{"formula": "cubic sodium tungsten bronze (NaWO3)", "xc": "r2SCAN meta-GGA", "D_calc [g cm⁻³]": 7.27, "ΔE vs. competing phases [meV atom⁻¹]": 4, "crystal binding energy relative to isolated atoms [eV per atom]": 5.80, "density of states at the Fermi level [per eV per atom]": 0.19}
{"formula": "AlHfBO5", "sg": "C2/c", "xc": "r2SCAN meta-GGA", "D_calc [g cm⁻³]": 6.91, "ΔE vs. competing phases [meV atom⁻¹]": 95, "crystal binding energy relative to isolated atoms [eV per atom]": 6.97}
{"formula": "CdSc2O4", "sg": "Cmcm", "xc": "r2SCAN meta-GGA", "D_calc [g cm⁻³]": 5.38, "crystal binding energy relative to isolated atoms [eV per atom]": 5.98}
{"formula": "Sc3TaN4", "sg": "P3m1", "xc": "r2SCAN meta-GGA", "D_calc [g cm⁻³]": 6.95, "crystal binding energy relative to isolated atoms [eV per atom]": 6.84, "density of states at the Fermi level [per eV per atom]": 0.102}